Calculated properties

Formula	Space group	Case	Functional	Remark	Result
oxygen vacancy in Mo(110)/a-Al2O3/Mo(110) stack	-	3-fold Al-coordinated site in a-Al2O3, 7.3 Å from the electrode's outermost plane at interface 2, 8.9×10¹³ cm⁻²	hybrid DFT (HSE06)	one site in one model; another charge is nearly as low	equilibrium defect charge state at the electrode's Fermi level 0.00 e; Bader electron transfer from the defect to the electrode -0.02; shortest Al–Al interatomic distance across the vacancy 2.62 Å
the aqueous cleavage of the Si-Cl bond of SiH3-Cl by HF	-	3 further explicit waters, etchant at 1 mol/L, associative path	DLPNO-CCSD(T)/CBS//B3LYP-D4 plus ωB97M-V/SMD solvation	this method missed its lab check; the change with temperature is unreliable; rough, as its top isn't a saddle	log₁₀(k_TST/s⁻¹) per bond (80 °C, [etchant] = 1 M) 5.6
W_Ti defect 0.2 Å beneath the Si/Ti-terminated (0001) surface of Ti5Si3	-	-	rev-vdW-DF2	-	signed vertical distance of W above the clean slab's top atoms -0.52 Å; W offset from the lattice site 0.52 Å; minimum W–Si interatomic distance 2.55 Å; minimum W–Ti interatomic distance 2.69 Å; Bader net atomic charge Q(W) -0.52 e; largest shift in a host atom's position 0.11 Å
pristine Si(100) in the p(2×2) asymmetric-dimer structure	-	band of the rock of CH3 bonded to Si (mixed with the antisymmetric Si-C stretch of CH3 bonded to Si; the 3rd highest in wavenumber of 3 such; 3 modes per cell) at the reacting site after the step SiMe3Cl → SiMe3* + Cl*, 1.2 nm² per periodic cell	DFT (PBEsol)	not checked against measurements; the product may have lower forms; rough, from few k-points	IR intensity per cell summed over both in-plane directions 37 km/mol
the Σ3 (110) twist grain boundary in fcc Ag	-	-	DFT (r2SCAN)	not checked against measurements	perfect-crystal cleavage energy for the planes of the boundary 2.13 J/m²
loss of one H atom from adsorbed SiHN(CH3)2 to the surface, forming SiN(CH3)2* and H*, on Si-terminated MoSi2(112) in the tetragonal phase	-	-	harmonic transition-state theory on rev-vdW-DF2	this method missed its lab check on barriers; the surface itself rearranges; a lower path, on which other bonds change too, may exist; the barrier may be too low, as DFT didn't follow the whole path	decadic logarithm of the forward rate coefficient in s⁻¹ at 200 °C 4.6; decadic logarithm of the forward rate coefficient in s⁻¹ at 300 °C 6.3; decadic logarithm of the forward rate coefficient in s⁻¹ at 400 °C 7.5
S adatom on free-standing monolayer 2H-MoS2	-	-	hybrid DFT (HSE06)	depends on the cell's size; such values missed their lab check	(+1/0) charge transition level above the VBM -0.25 eV; (+1/0) charge transition level below the CBM 2.47 eV; ε(+1/0) vs. vacuum -6.62 eV
polar orthorhombic (Pca21) ZrO2 with 6.25% Ge on the cation sites, the dopants filling adjacent cation planes in turn, normal to the b axis	-	supercell of Zr30Ge2O64, σ_ij = 0 for all components	DFT (PBEsol)	not checked against measurements	cell parameter a 5.270 Å; b-axis length 5.041 Å; c 5.063 Å
SiH2Br2_ads → SiH2Br_ads + Br_ads on silicon-terminated Mo3Si(110)	-	-	harmonic transition-state theory on RPBE//rev-vdW-DF2	it probably has a faster way to split	decadic logarithm of the forward rate coefficient in s⁻¹ at 200 °C 9.9; decadic logarithm of the forward rate coefficient in s⁻¹ at 300 °C 10.3; decadic logarithm of the forward rate coefficient in s⁻¹ at 400 °C 10.7; log10(k_rev/s⁻¹) at 300 °C, per site at unit coverages 9.7; log10 of the reaction probability per gas-surface collision at 300 °C -0.2
amorphous SiO2 with 4.1 OH/nm²	-	tetraisopropoxohafnium adsorbed on a full inhibitor layer of (dimethylamino)trimethylsilane (bound by SiMe3(NMe2) + H* → SiC3H9* + C2H7N; 2.8 per nm²), less one molecule per cell,, 1.45 nm² supercell, gas pressure 10 Pa	transition-state theory on r2SCAN+rVV10	not checked against measurements; crowded by its periodic images; one patch of a glass that a learned potential made; the slab has a lower form; with estimated vibrations	log10 of the equilibrium site occupancy (fraction of sites) by the intact molecule at 250 °C, neglecting reactions -8.3
orthorhombic Pca21 ZrO2 in which Ge occupies 12.5% of the cation sites as a cluster of neighbouring dopants	-	supercell of Zr28Ge4O64, σ_ij = 0 for all components	r2SCAN+rVV10	-	unit-cell volume per cation site 33.52 Å^3; average polar anion displacement relative to the fluorite structure 0.200 Å
tantalum(III) nitride	P-62m, No. 189	O_i diffusion, O kicks out N and occupies its site en route, parallel to [001], the direction of fastest transport	RPBE + harmonic transition-state theory on rescaled r2SCAN geometries and vibrations	not checked against measurements; a lower path may have been missed	log10 of the diffusion coefficient in m²/s at 100 °C -65.0; log10 of the diffusion coefficient in m²/s at 400 °C -38.4; log10 of the diffusion coefficient in m²/s at 800 °C -26.0; diffusion activation energy Q (from the slope of the Arrhenius plot at 400 °C) 4.43 eV; log10 of the diffusion pre-exponential factor D_0 (m²/s) at 400 °C -5.2
PH3/monoclinic HfO2(001) adsorption system, bare surface	-	molecular adsorption, coverage 0.95 nm⁻²	RPBE-D3//r2SCAN+rVV10	not checked against measurements; the surface is metastable, as it has a lower form	adsorption energy E_ads (negative = exothermic) -0.73 eV
SrTiO3/BaTiO3 superlattice (perovskite structure, (001) orientation)	-	2 and 2 cation planes in turn, stress-free, space group Cm, pseudocubic axes a ≤ b, single domain at 0 K and fixed strain	DFT (LDA)	the same calculation in r2SCAN+rVV10 missed its lab check; functionals disagree over twofold along one direction; the cell is polar, so this may be a frozen ferroelectric's response; its symmetry isn't settled; omits the quantum motion that keeps real SrTiO3 non-polar	minimum principal static relative permittivity 118; middle eigenvalue of the static dielectric tensor 227; static dielectric constant ε_s (largest principal component) 266
clean C54-TiSi2(001)	-	Hf(NO3)4 adsorbed, in-plane cell area 1.57 nm²	r2SCAN+rVV10	a lower, reacted state exists; a structure isn't fully relaxed; includes a rearrangement of the surface; the slab has a lower form	change in the cell's dipole moment on adsorption (positive if its positive end points outward) -0.87 e Å; work function change upon adsorption 0.99 eV; ZPE correction to E_ads -0.07 eV; harmonic adsorption entropy at 250 °C and 1 bar -225 J/(mol K)
O3 adsorbed on 4H-SiC(0001), with one H on each top Si atom	-	coverage 1.02 per nm², intact	RPBE-D3//r2SCAN+rVV10	not checked against measurements; at best metastable, as a reacted form is lower in r2SCAN+rVV10	adsorption energy E_ads (negative = exothermic) -0.15 eV